Calculated properties

## GdOs2Al2B [#123]
r²SCAN results
intraband plasma frequency: 3.52 eV
r.m.s. Fermi speed: 4.72 ×10⁵ m/s
ρ_0λ product: 20.0 ×10⁻¹⁶ Ω m²
plasma frequency along the direction where it is lowest: 3.32 eV
maximum plasma frequency: 3.89 eV
ρλ product along the best axis: 18.9 ×10⁻¹⁶ Ω m²